β-Si3N4(0001) with 6.0 surface NH2 and 6.0 surface NH species per square nanometre, reaction Hf-N-H* + SiH2I2 → Hf-N-SiH2I* + HI (next cycle's ligand exchange; following N-H* + HfCl4 → N-HfCl3* + HCl and then N-HfCl3* + NH3 → N-HfCl2(NH2)* + HCl and then N-HfCl2(NH2)* + NH3 → N-HfCl(NH2)2* + HCl and then N-HfCl(NH2)2* + NH3 → N-Hf(NH2)3* + HCl; the grafted Hf is bonded to one N and two NH2 of the surface), 1.50 nm² surface cell by r2SCAN+rVV10 -> product-state bond length of the newly formed Si–N bond 1.68 angstrom